DFT results

Compound; Space group; Theory; Remark; Result
In5Ga2Sb3As4; R3m; DFT-PBEsol; without LO-TO splitting; highest-frequency Γ mode without LO–TO splitting 240 cm^-1
tetragonal SrLaYAg; P4mm; optPBE-vdW; without LO-TO splitting; highest-frequency Γ mode without LO–TO splitting 124 cm^-1
cubic K2BiRuO6; Fm-3m; DFT-PBEsol; -; calculated band gap Eg 0.00 eV
trigonal Pb5Ge4Si3; P3m1; rev-vdW-DF2; -; calculated band gap Eg 0.00 eV